DFT results

## ZnCd2Se2Te (P3m1, No. 156)
Stillinger-Weber (force field) results
shear modulus (VRH average): 27.99 GPa
E_Hill: 71.63 GPa
stiffness matrix element C11: 91.19 GPa
stiffness matrix element C12: 34.55 GPa
stiffness matrix element C13: 33.58 GPa
stiffness matrix element C33: 101.7 GPa

## CdGaSbSe (R3m)
vdW-DF2 results
shear modulus (VRH average): 18.09 GPa
E_Hill: 46.26 GPa
stiffness matrix element C11: 61.49 GPa
stiffness matrix element C12: 21.59 GPa
stiffness matrix element C13: 18.95 GPa
stiffness matrix element C33: 72.37 GPa

## Ti2MnRh2AuGa2 (P-4m2)
PET-OMat-S (machine-learned potential) results
shear modulus (VRH average): 51.54 GPa
E_Hill: 140.5 GPa
stiffness matrix element C11: 252.8 GPa
stiffness matrix element C12: 109.8 GPa
stiffness matrix element C13: 159.7 GPa
stiffness matrix element C33: 180.1 GPa

## Au3CuHf4Ge8 (I-42m, No. 121)
PET-OMat-S (machine-learned potential) results
shear modulus (VRH average): 48.37 GPa
E_Hill: 126.6 GPa
stiffness matrix element C11: 193.1 GPa
stiffness matrix element C12: 65.28 GPa
stiffness matrix element C13: 79.71 GPa
stiffness matrix element C33: 157.5 GPa

## BaBi (P-6m2)
PET-MAD-S 1.6 (machine-learned potential) results
remark: doubtful
shear modulus (VRH average): 18.79 GPa
E_Hill: 46.35 GPa
stiffness matrix element C11: 54.11 GPa
stiffness matrix element C12: 26.24 GPa
stiffness matrix element C13: 5.99 GPa
stiffness matrix element C33: 75.91 GPa

## AlRhMo2 (P4/mmm, No. 123), using the Mo2RhCo cell parameters
MACE-MPA-0 (machine-learned potential) results
shear modulus (VRH average): 116.5 GPa
E_Hill: 311.8 GPa
stiffness matrix element C11: 524.7 GPa
stiffness matrix element C12: 226.0 GPa
stiffness matrix element C13: 267.4 GPa
stiffness matrix element C33: 358.8 GPa

## Mn2YB2 (I4/mmm, No. 139)
MACE-MPA-0 (machine-learned potential) results
shear modulus (VRH average): 78.63 GPa
E_Hill: 186.4 GPa
stiffness matrix element C11: 212.4 GPa
stiffness matrix element C12: 86.35 GPa
stiffness matrix element C13: 46.57 GPa
stiffness matrix element C33: 138.7 GPa

## Al2Ga2BAs5 (P1, No. 1), ordered P1 structure with 63% unlike-atom pairs
MACE-MPA-0+D3(BJ) (machine-learned potential) results
shear modulus (VRH average): 34.83 GPa
E_Hill: 91.23 GPa
maximum phonon frequency at Γ (simulation cell): 442.2 1/cm
energy relative to the Cm ordering with 58% unlike pairs: -0.112 meV/atom
ν_VRH: 0.310
Vickers hardness H_V from an empirical formula: 5.259 GPa

## VLaS4 (I4_1/a, No. 88)
r2SCAN results
shear modulus (VRH average): 17.04 GPa
E_Hill: 47.00 GPa
stiffness matrix element C11: 92.95 GPa
stiffness matrix element C12: 53.67 GPa
stiffness matrix element C13: 51.26 GPa

## Pd2Mn (Cmcm, No. 63), using the MnFe2 cell parameters
MACE-MPA-0 (machine-learned potential) results
shear modulus (VRH average): 189.1 GPa
E_Hill: 518.6 GPa
ν_VRH: 0.371
polycrystalline longitudinal sound velocity: 8.030 km/s
isotropic aggregate V_S: 3.631 km/s
Debye temperature from elastic constants: 559.6 K

## In8AlGaP6As4 (C2)
PET-OMAD-S (machine-learned potential) results
shear modulus (VRH average): 30.04 GPa
E_Hill: 77.54 GPa
ν_VRH: 0.291
Vickers hardness H_V from an empirical formula: 4.536 GPa
polycrystalline longitudinal sound velocity: 4.554 km/s
isotropic aggregate V_S: 2.474 km/s

## Ir3TaO8 (R-3, No. 148)
SevenNet-0 (machine-learned potential) results
shear modulus (VRH average): 85.05 GPa
E_Hill: 230.5 GPa
stiffness matrix element C11: 365.1 GPa
stiffness matrix element C12: 180.3 GPa
stiffness matrix element C13: 233.7 GPa
stiffness matrix element C33: 372.4 GPa

## InNb8 (I4/mmm, No. 139)
PET-OMAD-S (machine-learned potential) results
shear modulus (VRH average): 25.02 GPa
E_Hill: 70.91 GPa
stiffness matrix element C11: 165.2 GPa
stiffness matrix element C12: 135.5 GPa
stiffness matrix element C13: 121.1 GPa
stiffness matrix element C33: 196.7 GPa

## MgV2O2F8 (C2/m)
PET-OMAD-S+D3(BJ) (machine-learned potential) results
shear modulus (VRH average): 10.54 GPa
E_Hill: 27.40 GPa
ν_VRH: 0.300

## Al6Co5Ir (Cmmm, No. 65)
SevenNet-l3i5 (machine-learned potential) results
shear modulus (VRH average): 81.47 GPa
E_Hill: 215.4 GPa
ν_VRH: 0.322
polycrystalline longitudinal sound velocity: 6.448 km/s
isotropic aggregate V_S: 3.302 km/s
Debye temperature from elastic constants: 480.8 K

## SiSb4Se7 (P-3m1)
rev-vdW-DF2 results
shear modulus (VRH average): 26.04 GPa
E_Hill: 63.94 GPa
stiffness matrix element C11: 92.08 GPa
stiffness matrix element C12: 23.10 GPa
stiffness matrix element C13: 23.51 GPa
stiffness matrix element C33: 46.20 GPa

## Pd7Al (I4/mmm)
PET-OMAD-S (machine-learned potential) results
shear modulus (VRH average): 49.81 GPa
E_Hill: 137.2 GPa
stiffness matrix element C11: 217.6 GPa
stiffness matrix element C12: 168.0 GPa
stiffness matrix element C13: 172.5 GPa
stiffness matrix element C33: 222.5 GPa

## HfCdGa2 (P4/mmm)
MACE-MPA-0 (machine-learned potential) results
shear modulus (VRH average): 44.87 GPa
E_Hill: 116.4 GPa
stiffness matrix element C11: 133.1 GPa
stiffness matrix element C12: 70.31 GPa
stiffness matrix element C13: 75.78 GPa
stiffness matrix element C33: 152.4 GPa

## Mo2Cr3C2 (C2/m)
PBEsol results
shear modulus (VRH average): 160.0 GPa
E_Hill: 412.8 GPa
ν_VRH: 0.290
polycrystalline longitudinal sound velocity: 7.933 km/s
isotropic aggregate V_S: 4.316 km/s
Debye temperature from elastic constants: 659.5 K

## Mo2Nb2CN2 (Imm2, No. 44)
SevenNet-0 (machine-learned potential) results
shear modulus (VRH average): 81.86 GPa
E_Hill: 223.4 GPa
ν_VRH: 0.365
polycrystalline longitudinal sound velocity: 6.785 km/s
isotropic aggregate V_S: 3.130 km/s
Debye temperature from elastic constants: 460.3 K

## Al4Co5Ge (P4/mmm, No. 123)
PET-OMat-S (machine-learned potential) results
shear modulus (VRH average): 76.52 GPa
E_Hill: 199.6 GPa
stiffness matrix element C11: 228.1 GPa
stiffness matrix element C12: 143.7 GPa
stiffness matrix element C13: 138.0 GPa
stiffness matrix element C33: 231.3 GPa

## CaSnCl6 (P312)
PBEsol results
shear modulus (VRH average): 11.61 GPa
E_Hill: 30.10 GPa
stiffness matrix element C11: 36.94 GPa
stiffness matrix element C12: 15.31 GPa
stiffness matrix element C13: 18.38 GPa

## Ru12Mo (Im-3, No. 204)
PET-OMat-S (machine-learned potential) results
shear modulus (VRH average): 72.41 GPa
E_Hill: 199.3 GPa
stiffness matrix element C11: 437.4 GPa
stiffness matrix element C12: 184.5 GPa
stiffness matrix element C44: 48.96 GPa
ν_VRH: 0.376

## SnGe4Si (P3m1)
PET-OMAD-S (machine-learned potential) results
shear modulus (VRH average): 32.21 GPa
E_Hill: 82.23 GPa
stiffness matrix element C11: 108.6 GPa
stiffness matrix element C12: 37.98 GPa
stiffness matrix element C13: 34.76 GPa
stiffness matrix element C33: 119.8 GPa

## ZnGeN2 (R3m, No. 160)
PET-OMAD-S (machine-learned potential) results
shear modulus (VRH average): 78.27 GPa
E_Hill: 201.6 GPa
stiffness matrix element C11: 283.2 GPa
stiffness matrix element C12: 111.2 GPa
stiffness matrix element C13: 81.60 GPa
stiffness matrix element C33: 308.4 GPa

## BaKSb (F-43m, No. 216)
LDA results
shear modulus (VRH average): 10.11 GPa
E_Hill: 26.48 GPa
stiffness matrix element C11: 38.99 GPa
stiffness matrix element C12: 15.20 GPa
stiffness matrix element C44: 9.07 GPa

## Pb3MgS4 (R-3m, No. 166)
PBEsol results
shear modulus (VRH average): 31.85 GPa
E_Hill: 81.92 GPa
stiffness matrix element C11: 97.94 GPa
stiffness matrix element C12: 41.44 GPa
stiffness matrix element C13: 49.26 GPa

## Ti5Co4Ta (P4/mmm, No. 123)
SevenNet-0 (machine-learned potential) results
remark: doubtful: it relaxed to a cell whose proportions differ from the given one's by over 8%
shear modulus (VRH average): 26.37 GPa
E_Hill: 75.45 GPa
stiffness matrix element C11: 199.2 GPa
stiffness matrix element C12: 172.2 GPa
stiffness matrix element C13: 169.0 GPa
stiffness matrix element C33: 209.5 GPa

## L12 Cu3Al (Pm-3m)
EAM (force field) results
shear modulus (VRH average): 15.51 GPa
E_Hill: 43.88 GPa
stiffness matrix element C11: 91.65 GPa
stiffness matrix element C12: 82.78 GPa
stiffness matrix element C44: 33.34 GPa
ν_VRH: 0.415
experimental value: Cu3Al (bcc, Im-3m): Young's modulus 81.4 GPa (polycrystal, 873 K)

## TaNi2ScO6 (R3, No. 146)
PBEsol results
shear modulus (VRH average): 71.60 GPa
E_Hill: 191.0 GPa
stiffness matrix element C11: 280.4 GPa
stiffness matrix element C12: 142.4 GPa
stiffness matrix element C13: 150.0 GPa

## Fe4Co5 (I4/mmm)
MACE-MPA-0 (machine-learned potential) results
shear modulus (VRH average): 87.39 GPa
E_Hill: 230.0 GPa
stiffness matrix element C11: 265.8 GPa
stiffness matrix element C12: 186.0 GPa
stiffness matrix element C13: 172.6 GPa
stiffness matrix element C33: 280.7 GPa

## WTi2IrO8 (Cmm2)
PET-OMat-S (machine-learned potential) results
shear modulus (VRH average): 85.16 GPa
E_Hill: 226.5 GPa
ν_VRH: 0.330
polycrystalline longitudinal sound velocity: 6.724 km/s
isotropic aggregate V_S: 3.387 km/s
Debye temperature from elastic constants: 505.7 K